Relaxed structures from a DFT study of Zn on Al's site next to a vacancy of O in Al2O3 (R-3c)

They can include metastable forms, forms that only their symmetry keeps from distorting, and reference structures, such as a clean host or a free molecule. Many lattices were held, and may come from another functional. Learned potentials proposed many of the starting structures, and made any amorphous part.

A supercell with the defect (75 Al, 113 O and 1 Zn atoms, charge +2, net moment 1 μB), relaxed in HSE06:
189
Lattice="4.7596 10.9917 -4.3321 7.1393 -9.6178 -4.3321 -11.8989 -1.374 -4.3321" pbc="T T T"
Al -0.002 0.007 -11.088
Al 0.005 -2.746 -10.595
Al -2.377 1.385 -10.599
Al 2.372 1.375 -10.59
O -0.722 -1.263 -9.766
O -3.318 0.001 -9.76
O 1.459 0.002 -9.751
O 6.222 -0.004 -9.762
O -0.716 1.282 -9.783
O -3.101 2.869 -9.751
O -0.913 4.144 -9.751
O -3.097 5.396 -9.758
O -3.121 -5.373 -9.733
O -0.927 -4.112 -9.735
O -3.107 -2.852 -9.741
O 1.649 -2.863 -9.747
O 4.025 -1.261 -9.734
O 4.03 1.264 -9.744
O 1.65 2.869 -9.749
Al -4.778 -5.508 -8.915
Al 0.002 -5.499 -8.909
Al 2.373 -1.378 -8.905
Al 7.133 -1.371 -8.899
Al -2.362 -1.344 -8.948
Al 4.771 2.742 -8.896
Al -4.752 2.756 -8.905
Al -0.011 2.754 -8.915
Al -2.412 6.862 -8.897
Al 0.018 0.021 -8.45
Al -4.759 -8.24 -8.422
Al -2.389 -4.14 -8.44
Al 2.379 -4.128 -8.426
Al -4.778 0.03 -8.44
Al 4.751 -0.004 -8.409
Al 9.519 0.002 -8.425
Al 2.381 4.04 -8.41
Al -2.379 4.132 -8.431
Al -4.766 8.249 -8.418
O -1.648 -0.025 -7.701
O -3.834 -9.61 -7.586
O -1.645 -8.357 -7.577
O -6.41 -8.344 -7.59
O 0.73 -6.766 -7.579
O -4.025 -6.732 -7.576
O -6.202 -5.464 -7.572
O -1.458 -5.498 -7.58
O 3.303 -5.502 -7.585
O 0.727 -4.241 -7.576
O 5.487 -4.229 -7.585
O -1.63 -2.652 -7.588
O -6.493 -2.641 -7.607
O 3.1 -2.642 -7.583
O 7.865 -2.635 -7.584
O -3.869 -1.426 -7.585
O 0.914 -1.37 -7.585
O 5.682 -1.375 -7.581
O 10.438 -1.374 -7.589
O -6.407 -0.126 -7.561
O 3.103 -0.116 -7.576
O 7.867 -0.114 -7.586
O -4.031 1.486 -7.585
O 0.735 1.499 -7.589
O 5.495 1.474 -7.576
O 10.246 1.487 -7.595
O -6.211 2.746 -7.573
O 3.313 2.721 -7.571
O 8.066 2.748 -7.588
O -1.448 2.776 -7.591
O -4.025 4.013 -7.584
O 0.735 4.017 -7.584
O 5.496 3.998 -7.572
O -6.416 5.607 -7.577
O -1.641 5.631 -7.602
O -3.848 6.864 -7.583
O 0.95 6.892 -7.643
O -6.415 8.134 -7.59
O -1.718 8.136 -7.556
O -4.038 9.732 -7.577
O -3.997 -4.176 -7.512
O 3.123 5.528 -7.514
Al -4.917 -2.754 -6.859
Al 4.752 -2.748 -6.753
Al -2.364 1.406 -6.779
Al -7.13 -6.863 -6.746
Al -2.367 -6.874 -6.743
Al 2.383 -6.872 -6.739
Al 0.031 -2.755 -6.741
Al 9.515 -2.738 -6.745
Al -7.141 1.381 -6.735
Al 2.376 1.363 -6.731
Al 7.146 1.376 -6.749
Al -4.766 5.491 -6.739
Al -0.005 5.486 -6.739
Al 4.792 5.47 -6.703
Al -2.411 9.636 -6.708
Al 0.006 -5.514 -6.269
Al 4.756 -5.5 -6.263
Al -7.174 -1.355 -6.263
Al 2.376 -1.371 -6.265
Al 7.138 -1.375 -6.259
Zn -2.331 -1.292 -6.299
Al -4.761 2.746 -6.256
Al 0.008 2.75 -6.26
Al -9.522 2.752 -6.251
Al 7.143 6.873 -6.26
Al 2.373 -9.606 -6.241
Al -4.734 -5.493 -6.249
Al 4.761 2.74 -6.248
Al -2.401 6.867 -6.239
Al 2.385 6.868 -6.181
O 4.028 -9.741 -5.434
O 1.649 -8.134 -5.415
O 6.409 -8.134 -5.421
O -0.923 -6.872 -5.402
O 3.834 -6.874 -5.422
O -3.085 -5.587 -5.4
O 1.645 -5.612 -5.414
O 6.405 -5.608 -5.414
O -0.755 -4.021 -5.411
O 4.026 -4.015 -5.418
O -5.393 -3.949 -5.404
O 1.449 -2.757 -5.417
O -8.044 -2.745 -5.415
O 6.219 -2.743 -5.402
O -10.244 -1.486 -5.414
O -5.392 -1.546 -5.43
O -0.664 -1.499 -5.4
O 4.02 -1.492 -5.427
O -7.862 0.107 -5.403
O 1.651 0.112 -5.413
O 6.41 0.103 -5.393
O -3.143 0.177 -5.415
O -10.443 1.381 -5.409
O -5.683 1.365 -5.412
O -0.925 1.369 -5.431
O 3.836 1.374 -5.408
O -7.869 2.636 -5.412
O -3.107 2.634 -5.421
O 1.653 2.639 -5.413
O 6.41 2.637 -5.41
O -5.489 4.23 -5.414
O -0.728 4.238 -5.422
O 4.041 4.227 -5.394
O -3.303 5.491 -5.417
O 1.452 5.5 -5.416
O 6.224 5.5 -5.41
O -0.722 6.767 -5.439
O 4.036 6.761 -5.412
O 1.645 8.354 -5.428
O 6.417 8.357 -5.417
O 3.833 9.604 -5.436
Al 4.761 -8.244 -4.582
Al 2.375 -4.139 -4.573
Al -9.525 0.003 -4.569
Al -4.771 0.001 -4.563
Al 0.013 0.029 -4.558
Al 4.734 -0.002 -4.589
Al -2.378 4.124 -4.575
Al 2.382 4.117 -4.564
Al 4.767 8.246 -4.57
Al -2.234 -4.33 -4.415
Al 2.385 -6.872 -4.089
Al 0.026 -2.75 -4.075
Al 4.722 -2.769 -4.122
Al -7.139 1.373 -4.089
Al -2.369 1.389 -4.084
Al 2.378 1.384 -4.085
Al -0.003 5.494 -4.087
Al 4.761 5.491 -4.07
Al -4.894 -2.762 -3.966
O 3.112 -5.381 -3.251
O -1.671 -2.886 -3.308
O 3.092 -2.863 -3.255
O -3.995 -1.32 -3.324
O -6.205 -0.026 -3.259
O -1.46 -0.009 -3.267
O -1.646 2.863 -3.252
O 0.911 -4.135 -3.247
O 0.726 -1.264 -3.244
O 3.288 0.008 -3.244
O -4.029 1.242 -3.244
O 0.726 1.265 -3.248
O 3.109 2.861 -3.241
O 0.923 4.126 -3.246
O 3.105 5.39 -3.241
Al -2.373 -1.378 -2.413
Al 2.375 -1.375 -2.406
Al 0.002 2.751 -2.403
Al 0.002 0.001 -1.918
